Computed values

Compound	Space group	System	Theory	Volume [Å³ per atom]
AlFeZnO4	Imma	-	PBE+U	10.4
ordered In0.75Ga0.25Se	P3m1	+0.5% biaxial strain in the (0001) plane	rev-vdW-DF2	28.9
Ni2GeNb	Pmmn	-	MACE-MPA-0 (machine-learned potential)	13.6
InBN2	P3m1	-	PET-OMat-S (machine-learned potential)	10.8